Simulation summary

## cubic LiAu$_2$Al in Fm$\bar{3}$m, wavelength: 633, thickness: 10
DFT (r2SCAN) results
minimum ħω_p over polarizations: 8.70 eV
energy of the lowest plasmon mode: 16.48 eV
energy width ΔE of the transparent range above the lowest plasmon resonance: 0.00 eV
reflectivity at 633 nm: 73 %
−Re(ε)/Im(ε) at a wavelength of 633 nm: 1.12
lightness L*: 85

## orthorhombic LuTe$_2$ in Immm
r2SCAN+rVV10 results
minimum ħω_p over polarizations: 0.94 eV
solar absorptance of a flat surface: 59 %
−Re(ε)/Im(ε) at a wavelength of 633 nm: 0.00
reflectivity at 633 nm: 40 %
luminous transmittance in daylight (10 nm film): 68 %
difference in reflectivity between polarization directions at a wavelength of 633 nm: 42 points

## cubic IrGaSi in F$\bar{4}$3m, wavelength: 532, thickness: 10
DFT (PBEsol) results
minimum ħω_p over polarizations: 7.54 eV
reflectivity at 532 nm: 37 %
−Re(ε)/Im(ε) at a wavelength of 532 nm: 0.00
lightness L*: 71
redness (a*): 18
b* color value (+ yellow, − blue): -9

## hexagonal KMo$_3$S$_3$ in P6$_3$/m
DFT (r2SCAN) results
minimum ħω_p over polarizations: 0.03 eV
solar absorptance of a flat surface: 65 %
−Re(ε)/Im(ε) at a wavelength of 633 nm: 0.00
reflectivity at 633 nm: 34 %
luminous transmittance in daylight (10 nm film): 47 %
difference in reflectivity between polarization directions at a wavelength of 633 nm: 8 points

## rhombohedral Li$_3$Pd$_2$Bi$_2$ in R3m
DFT (r2SCAN) results
minimum ħω_p over polarizations: 5.59 eV
solar absorptance of a flat surface: 31 %
−Re(ε)/Im(ε) at a wavelength of 633 nm: 2.80
reflectivity at 633 nm: 80 %
luminous transmittance in daylight (10 nm film): 75 %

## tetragonal MgZnP$_2$ in P4/mmm, wavelength: 532, thickness: 10
DFT (PBEsol) results
minimum ħω_p over polarizations: 6.42 eV
reflectivity at 532 nm: 44 %
−Re(ε)/Im(ε) at a wavelength of 532 nm: 0.24
lightness L*: 77
redness (a*): 12
b* color value (+ yellow, − blue): 11

## hexagonal ThAl$_2$C$_2$ in P6$_3$/mmc
DFT (r2SCAN) results
minimum ħω_p over polarizations: 2.62 eV
solar absorptance of a flat surface: 58 %
−Re(ε)/Im(ε) at a wavelength of 633 nm: 0.00
reflectivity at 633 nm: 48 %
luminous transmittance in daylight (10 nm film): 42 %

## trigonal CuHg$_2$SbF$_6$ in P$\bar{3}$1m
r2SCAN+rVV10 results
minimum ħω_p over polarizations: 0.08 eV
solar absorptance of a flat surface: 48 %
−Re(ε)/Im(ε) at a wavelength of 633 nm: 1.15
reflectivity at 633 nm: 50 %

## Ca2BrF2 in P4mm
DFT (r2SCAN) results
minimum ħω_p over polarizations: 0.01 eV
solar absorptance of a flat surface: 76 %
−Re(ε)/Im(ε) at a wavelength of 1550 nm: 1.98
reflectivity at 1550 nm: 57 %
difference in reflectivity between polarization directions at a wavelength of 1550 nm: 70 points

## HgCd in P6/mmm, wavelength: 633, thickness: 10
DFT (r2SCAN) results
minimum ħω_p over polarizations: 6.54 eV
reflectivity at 633 nm: 65 %
−Re(ε)/Im(ε) at a wavelength of 633 nm: 0.68
lightness L*: 90
redness (a*): -6
b* color value (+ yellow, − blue): -3

## MgTiPt2 in Fm-3m, wavelength: 633, thickness: 10
DFT (PBEsol) results
minimum ħω_p over polarizations: 5.35 eV
second-highest principal plasma energy divided by the highest: 1
reflectivity at 633 nm: 48 %
−Re(ε)/Im(ε) at a wavelength of 633 nm: 0.00
lightness L*: 75
redness (a*): 0.00

## orthorhombic CaPb$_2$AuO$_6$ in Cmmm
DFT (r2SCAN) results
minimum ħω_p over polarizations: 1.21 eV
solar absorptance of a flat surface: 74 %
luminous transmittance in daylight (200 nm film): 14 %